Calculated properties

crystal & case & functional & effective coordination number around Pr & mean bond length at Pr sites [Å] & effective coordination number around Hf & mean bond length at Hf sites [Å] & effective coordination number around Zr & mean bond length at Zr sites [Å] \\
\hline
polar orthorhombic (Pca21) Hf$_{0.5}$Zr$_{0.5}$O$_{2}$ with Pr on 12.5% of the cation sites and compensating vacancies on 3.12% of the O sites & stress-free, Hf$_{14}$Zr$_{14}$Pr$_{4}$O$_{62}$ SQS supercell, one configuration & r2SCAN+rVV10 & 6.8 & 2.379 & 6.5 & 2.124 & 6.5 & 2.144 \\